| Crystal | Symmetry | Case | Theory | Remark | net spin moment [μB per atom] |
|---|---|---|---|---|---|
| Fe7Co | Im-3m | - | r2SCAN | - | 2.47 |
| hexagonal Mn2AlAs3 | P-6m2 | under 6 GPa | PBEsol | doubtful: the run may have ended in a false, metastable or unconverged electronic or spin state | 0.85 |